hafnium rhenium silicide (HfReSi) (P-62m, hexagonal), relaxed using the r2SCAN functional by r2SCAN + spin-orbit coupling → mean Fermi velocity v$_{F}$ 3.77 ×10⁵ m/s
ScCu$_{4}$Sn intermetallic (F-43m, cubic), relaxed using the r2SCAN functional by PBEsol (remark: the lattice has imaginary phonons at 295 K in one or more functionals) → mean Fermi velocity v$_{F}$ 3.99 ×10⁵ m/s
ThSi2-type YSi2 (I41/amd), r2SCAN structure by r2SCAN + spin-orbit coupling → mean Fermi velocity v$_{F}$ 7.84 ×10⁵ m/s
LuAu$_{2}$ intermetallic (I4/mmm, tetragonal), relaxed using the r2SCAN functional by r2SCAN → mean Fermi velocity v$_{F}$ 8.64 ×10⁵ m/s
LaCu$_{2}$ intermetallic (P6/mmm, hexagonal), relaxed using the r2SCAN functional by r2SCAN → mean Fermi velocity v$_{F}$ 6.37 ×10⁵ m/s
niobium aluminum carbide (Nb$_{4}$AlC$_{3}$) (P6$_{3}$/mmc, hexagonal), relaxed using the r2SCAN functional by r2SCAN → mean Fermi velocity v$_{F}$ 4.29 ×10⁵ m/s
Ca$_{3}$Ni$_{4}$Ga$_{4}$ intermetallic (I-43m, cubic), relaxed using the r2SCAN functional by PBEsol → mean Fermi velocity v$_{F}$ 3.81 ×10⁵ m/s
SrGaGe (P63/mmc), r2SCAN structure by PBEsol → mean Fermi velocity v$_{F}$ 4.76 ×10⁵ m/s
YPt$_{2}$Sn intermetallic (P6$_{3}$/mmc, hexagonal), relaxed using the r2SCAN functional by r2SCAN + spin-orbit coupling → mean Fermi velocity v$_{F}$ 6.30 ×10⁵ m/s
platinum germanide (PtGe$_{2}$) (Pnnm, orthorhombic), r²SCAN meta-GGA geometry, axes labelled b, a, c from longest to shortest by PBEsol → mean Fermi velocity v$_{F}$ 6.51 ×10⁵ m/s
SrGa$_{2}$ intermetallic (P6/mmm, hexagonal), relaxed using the r2SCAN functional by PBEsol → mean Fermi velocity v$_{F}$ 6.23 ×10⁵ m/s
lanthanum iridium silicide (LaIrSi$_{3}$) (I4mm, tetragonal), relaxed using the r2SCAN functional by LAK → mean Fermi velocity v$_{F}$ 6.62 ×10⁵ m/s
Ag5Pb2O6 (P-31m), r2SCAN structure by r2SCAN + spin-orbit coupling → mean Fermi velocity v$_{F}$ 5.96 ×10⁵ m/s
niobium nickel silicide (NbNiSi) (Pnma, orthorhombic), r2SCAN-optimized geometry with lattice parameters b < a < c by r2SCAN → mean Fermi velocity v$_{F}$ 2.56 ×10⁵ m/s
TaGe2 (P6222), r2SCAN structure by r2SCAN + spin-orbit coupling → mean Fermi velocity v$_{F}$ 5.25 ×10⁵ m/s
tungsten cobalt boride (W$_{3}$CoB$_{3}$) (Cmcm, orthorhombic), r²SCAN geometry, a < b < c setting by r2SCAN → mean Fermi velocity v$_{F}$ 3.56 ×10⁵ m/s